Compound  Space group  System  Functional  Remark  Result
Y₂Si₂O₇ glass  -  reaction Si-O + H2O → Si-OH + H-O of one molecule with one Si-O bond, for cleavage of an individual 1.57 Å Si–O bond chosen for a low-lying transition state, target Si bearing 4 O, departing O shared by 1 Si and 1 Y, bridging angle 139°  r2SCAN+rVV10  a learned potential made the glass; other bonds change too; includes a lasting rearrangement of the glass  zero-point vibrational energy correction for the pre-reactive complex with respect to the separated molecule and glass 0.11 eV
theta-Al₂Cu  -  single-crystalline, (110) top surface, I ∥ [001], specularity parameter p = 0 at all surfaces  r2SCAN + a Boltzmann size-effect model  not checked against measurements; its bulk resistivity comes from a calculation that missed its lab check  square-wire resistivity at 295 K and 5 nm linewidth 17.9 μΩ cm; square-wire resistivity at 295 K and 10 nm linewidth 11.8 μΩ cm; square-wire resistivity at 295 K and 20 nm linewidth 8.58 μΩ cm
amorphous SiO₂ with 4.1 OH/nm²  -  MoO2Cl2 adsorbed on a full inhibitor layer of pinacolborane (bound by HBpin + H* → BC6H12O2* + H2; 2.8 per nm²), 1.45 nm² supercell  transition-state theory on optB88-vdW//r2SCAN+rVV10  not checked against measurements; one patch of a glass that a learned potential made; the reference layer relaxed to a lower form; the slab has a lower form; with estimated vibrations  log10 k_des (k_des in s⁻¹) for desorption of the intact molecule at 250 °C 12.0; log10 k_des (k_des in s⁻¹) for desorption of the intact molecule at 400 °C 13.0
a-Si₂N₂O with NH₂, OH and NH surface densities of 1.7, 3.4 and 3.4 nm⁻²  -  reaction O-H* + SiMe3(NMe2) → O-SiMe3* + HNMe2 (SiMe3(NMe2) = (dimethylamino)trimethylsilane), 1.18 nm² supercell  ωB97M-V//r2SCAN+rVV10 with a CCSD(T) cluster correction  not checked against measurements; its edge-sharing tetrahedra may be unusually reactive; one patch of a glass that a learned potential made; the slab has a lower form  reaction energy to the adsorbed products, relative to the separated reactants -1.36 eV; net reaction energy with reactants and products at infinite separation -0.99 eV; desorption energy E_des of the gas-phase product 0.38 eV
the reaction CH3CHOH* → CH3CHO* + H* on Co(0001)  -  -  harmonic transition-state theory on optB88-vdW//rev-vdW-DF2  the same calculation in rev-vdW-DF2 missed its lab check on barriers  log10(kf/s⁻¹) at 200 °C 7.7; log10(kf/s⁻¹) at 300 °C 8.7; log10(kf/s⁻¹) at 400 °C 9.5; base-10 logarithm of the per-site reverse rate constant in s⁻¹ at 300 °C and unit coverages 2.1
NiSi2  Fm-3m  B on Si's site next to a vacancy of Si, in the lowest form on its migration path  DFT-PBEsol  not checked against measurements  algebraically smallest eigenvalue of Pij, the elastic dipole tensor (positive if the crystal expands) -21.4 eV; median of the three elastic dipole tensor eigenvalues (positive when the crystal tends to expand) -20.9 eV; largest eigenvalue of the defect force-dipole tensor (positive when the defect expands the lattice) -20.1 eV
an isolated pair of neutral Hg and Pb atoms  -  lowest electronic state found  scalar-relativistic r2SCAN  -  HOMO energy at 1 Å -7.31 eV; HOMO energy at 1.1 Å -6.57 eV; HOMO energy at 1.2 Å -5.68 eV; HOMO energy at 1.3 Å -5.04 eV; HOMO energy at 1.4 Å -5.32 eV; HOMO energy at 1.5 Å -5.55 eV
C  Fd3̄m  nickel at an interstitial site (Niᵢ)  DD-RSH-CAM  a lower state may be missing; less sure for a partly filled d or f shell; this method missed its lab check  donor level (0/1+) above Ev 1.21 eV; donor level (0/1+) below Ec 4.35 eV
low-density amorphous structure of InGaZnO₄ at 4.75 grams per cubic centimetre  -  Zn atom (neighbours O at 1.90, 1.94, 1.95 and 2.25 Å; nearest metal Ga at 3.06 Å; 2.4 Å from the defect) at interstitial H (charge +1; as a hydroxyl; nearest metals Zn at 2.4 Å, Zn at 2.4 Å, Ga at 2.7 Å, In at 2.9 Å and Zn at 3.4 Å)  DFT-r2SCAN  not checked against measurements; a learned potential made the glass; without the cell's charged background, about 0.2 eV higher per unit of positive charge; with the core hole its sign may differ  initial-state Zn 1s core-level binding energy shift relative to the Zn average in the defect-free film 0.07 eV; initial-state chemical shift of the Zn 1s XPS binding energy from the same atom's defect-free value 0.53 eV
aqueous-phase [SbF₃(H₂O)₂]  -  roughly square pyramidal, singlet  B3LYP-D4/C-PCM with no outer waters  -  highest harmonic frequency 3826 cm^-1
gas-phase dissociative ionization e⁻ + V(OiPr) → V + OiPr⁺ (rearranged) + 2 e⁻  -  -  CCSD(T)//ωB97X-D3(BJ)  not checked against measurements; a ground state's spin is unsure  thermodynamic threshold energy at 0 K 9.66 eV
dissociative attachment process e + RuBr₂(CO) → Br⁻ + RuBr(CO) in the gas phase  -  -  CCSD(T)//ωB97X-D3(BJ)  not checked against measurements; a ground state's spin is unsure  thermodynamic threshold energy at 0 K -0.41 eV
pristine Al(111)  -  surface Al atom (bonded to 9 Al, and to Ga of the adsorbate; 0.1 Å above the adsorbate-free surface's top heavy atom; one of 2 alike) beside reacted GaMe3 (split into C2H6Ga (on Al) and CH3 (on Al)), coverage = 0.91/nm2  PBEsol ΔSCF on r2SCAN+rVV10 geometries  its lab check passed, but had no case like this; other products may be lower  Al 2p3/2 core-electron binding energy (CEBE) from EF on a scale anchored to one measured line 72.56 eV; binding energy offset of the aluminum 2p3/2 photoemission peak from the substrate's own peak -0.08 eV
gaseous Al(C2H5)2(CH3)  -  10 Pa mixed with 100 Pa of N₂  unimolecular rate theory on ωB97M-V//PBE0-D3(BJ)  this method missed its lab check on main-group rates  log10 k_uni (k_uni in s⁻¹, summed over all one-step decomposition channels) at 100 °C -5.9; log10 k_uni (k_uni in s⁻¹, summed over all one-step decomposition channels) at 200 °C -1.9; log10 k_uni (k_uni in s⁻¹, summed over all one-step decomposition channels) at 300 °C 0.6; log10 k_uni (k_uni in s⁻¹, summed over all one-step decomposition channels) at 400 °C 2.5; decomposition temperature at a total one-step unimolecular rate of 0.01 s⁻¹ 200 °C
SiN(CH₃)₂ on the Ni/Si-terminated (111) surface of NiSi  -  -  rev-vdW-DF2  -  nearest-neighbour N_ads–Si_surf distance 1.99 Å; minimum Si(ads)-Si(surf) bond distance 2.30 Å; nearest-neighbour Si_ads–Ni_surf distance 2.35 Å; intra-adsorbate C–N bond length 1.49 Å; intra-adsorbate N–Si bond length 1.91 Å
Si  -  substitutional cerium (CeSi)  DFT-HSE06  not converged with the cell's size; a charge may not be stable; unreliable, as a larger cell changes the relaxation energy greatly; not checked against measurements  mean phonon energy ħω for hole capture at q = 0 28 meV
Cl at the Σ9 (221)[1-10] symmetric tilt grain boundary in fcc Cu  -  substituting on the most compressed Cu site, one solute atom per 0.77 nm²  DFT-r2SCAN  this method missed its lab check; the solute relaxes over 1 Å off that site  solute binding energy relative to a substitutional site in bulk Cu, negative if bound -0.07 eV
CH₃CH(CH₃)O adlayer on the Al-terminated γ-TiAl(110) surface  -  surface cell area 1.37 nm²  r2SCAN+rVV10//rev-vdW-DF2  not checked against measurements; the slab's lower magnetic state isn't used  coverage-dependent average formation energy per adsorbate, θ = 0.7 nm⁻², relative to CH₄, H₂O and H₂ in the gas phase 0.83 eV; coverage-dependent average formation energy per adsorbate, θ = 1.5 nm⁻², relative to CH₄, H₂O and H₂ in the gas phase 0.85 eV; coverage-dependent average formation energy per adsorbate, θ = 2.2 nm⁻², relative to CH₄, H₂O and H₂ in the gas phase 0.86 eV; coverage-dependent average formation energy per adsorbate, θ = 2.9 nm⁻², relative to CH₄, H₂O and H₂ in the gas phase 0.90 eV; coverage-dependent average formation energy per adsorbate, θ = 3.7 nm⁻², relative to CH₄, H₂O and H₂ in the gas phase 0.88 eV; coverage-dependent average formation energy per adsorbate, θ = 4.4 nm⁻², relative to CH₄, H₂O and H₂ in the gas phase 0.88 eV
Ir₂La₃  R3̄  r2SCAN-optimized geometry  HSE06 + Boltzmann transport with a constant relaxation time  the same calculation in r2SCAN missed its lab check on Hall coefficients for a constant mean free path; the structure isn't fully relaxed  low-field Hall coefficient R0 for H ∥ a at T = 295 K -0.515 ×10⁻¹⁰ m³/C; initial slope dρ_H/dB of the ordinary Hall resistivity at 295 K for B ∥ c (negative if electron-like) -12.3 ×10⁻¹⁰ m³/C; ordinary ⟨RH⟩ (295 K, B → 0, orientation average) -4.43 ×10⁻¹⁰ m³/C
gas-phase ligand exchange MoCp(CO)2(NO) + AlH3 → MoH(CO)2(NO) + AlH2Cp  -  -  ωB97X-D3(BJ)  -  ΔSr(T = 298 K, P = 1 bar) 47.9 J/(mol K); ZPE correction to ΔH_rxn -2.2 kJ mol⁻¹
a-InGaO (In:Ga = 3:1)  -  O atom (neighbours In at 2.07 Å (which has 6 O), In at 2.10 Å (6 O), In at 2.10 Å (5 O); 2.62 Å from the defect) at interstitial H (charge -1; as H on metal; nearest metals In at 1.8 Å, In at 2.1 Å, In at 3.1 Å, In at 3.5 Å and In at 3.7 Å)  HSE06 on r2SCAN geometries  such values missed their lab check; a learned potential made the glass; usually not the lowest form at this charge  ¹⁷O quadrupole coupling C_Q (eQV_zz/h) 5.98 MHz; EFG tensor asymmetry 0.24
dissociation of adsorbed PO into adsorbed O and P on Si-terminated NbSi₂(101̄2)  -  -  harmonic transition-state theory on r2SCAN+rVV10//rev-vdW-DF2  the same calculation in rev-vdW-DF2 missed its lab check on barriers; the surface itself rearranges  base-10 logarithm of the per-site reverse rate constant in s⁻¹ at 300 °C and unit coverages -3.9
rutile GeO₂  -  fluorine diffusing interstitially, path: the lowest for long-range travel along one line, charge +1  DFT-r2SCAN  a rival form or path lies close; not checked against measurements  pressure derivative of the migration barrier, dE_m/dP -1.7 Å^3; slope of migration energy vs. tensile biaxial strain in the (001) plane 30 meV/%; minimum strain derivative of the migration barrier over orientations, uniaxial stress along [100] (tensile strain positive) -5 meV/%; max. dE_m/dε over orientations (uniaxial stress ∥ [100], tensile ε > 0) 21 meV/%
H₂O₂ on the bare AlN(101̄0) surface  -  adsorbed as the whole molecule, 1.08 per square nanometre  rev-vdW-DF2//r2SCAN+rVV10  not checked against measurements; at best metastable, as a reacted form is lower in r2SCAN+rVV10  adsorption energy, defined as E(adsorbate/surface) − E(surface) − E(free adsorbate) -1.72 eV